Calculated properties

| Crystal | Case | Method | Result |
|---|---|---|---|
| polar o-HfO2 with 6.25% of the cations replaced by Sn | clamped to the polar phase's (001) plane at -2% biaxial strain, in its own lowest orientation, one quasi-random Hf30Sn2O64 cell | r2SCAN+rVV10 | average QTAIM atomic charge of Sn 2.60 e; average QTAIM atomic charge of Hf 2.73 e; average QTAIM atomic charge of O -1.36 e |
| polar orthorhombic (Pca21) ZrO2 with Sn on 6.25% of the cation sites | (111) film at +2% biaxial strain, one quasi-random Zr30Sn2O64 cell | r2SCAN+rVV10 | average QTAIM atomic charge of Sn 2.58 e; average QTAIM atomic charge of Zr 2.69 e; average QTAIM atomic charge of O -1.34 e |